Calculated properties

Within r²SCAN+D3(BJ), Ca4Sr2TeSe5 [C2] (remark: doubtful: it includes the strain energy of another functional's geometry) is found to have a formation energy per atom of -2.28 eV per atom.
Within evGW@r²SCAN, ScInSe2 [P63/mmc] (-1% biaxial strain in the (0001) plane) is found to have a theoretical bandgap of 0.58 eV.
Within DFT (PBEsol), Cu3Ta [P-6m2] is found to have an elastic Debye temperature θ_D of 264.4 K.
Ga2InN3 [I-4m2] (-1.5% uniaxial strain along [001]) was studied in DFT (PBEsol), where its E_strained − E_unstrained equals 1.187 meV atom⁻¹ and its uniaxial tensile stress (negative in compression) equals -1.917 GPa.